DFT results

formula; space group; method; result
monoclinic CaV₄S₈; No. 8; hybrid DFT (HSE06); computed least direct gap 1.05 eV
trigonal Sr₂MgH₆; No. 164; hybrid DFT (HSE06); "computed least direct gap 4.15 eV; computed band gap with spin-orbit coupling 3.72 eV"
orthorhombic CaSn₂O₄; No. 74; GW (G₀W₀@r²SCAN); "computed least direct gap 3.18 eV; quasiparticle weight at valence top 0.78; quasiparticle weight at conduction bottom 0.81; computed band gap with spin-orbit coupling 2.99 eV; computed least direct gap with spin-orbit coupling 3.17 eV"
rhombohedral potassium lead tribromide; No. 161; hybrid DFT (HSE06); "computed least direct gap 3.27 eV; computed band gap with spin-orbit coupling 2.12 eV; computed least direct gap with spin-orbit coupling 2.13 eV"